First-principles data

4H-carborundum, substitutional Ag on the Si site (Ag_Si), 4H polytype, charge +1, spin 1, on the hexagonal site of Si, about C1 symmetry, nucleus: C with 3 Si at 1.85 to 1.89 Å and 1 Ag at 2.12 Å, 3.51 Å from the atom with the most spin by DD-PBE0 on HSE06 geometries -> isotropic ¹³C hyperfine coupling a 10.9 MHz, axial ¹³C hyperfine coupling b (A∥ = a + 2b) 11.6 MHz, net spin on the atom (in its Voronoi cell) 0.249 electrons
diamond (carbon), substitutional Ni dopant (Ni_C), charge -2, spin 1, about C3v symmetry, nucleus: C with 4 C at 1.53 to 1.55 Å, 3.92 Å from the atom with the most spin, mean of 6 alike by r2SCAN on HSE06 geometries (remark: in a test radical the isotropic part was over 25% off the all-electron value) -> isotropic ¹³C hyperfine coupling a 14.8 MHz, axial ¹³C hyperfine coupling b (A∥ = a + 2b) 1.37 MHz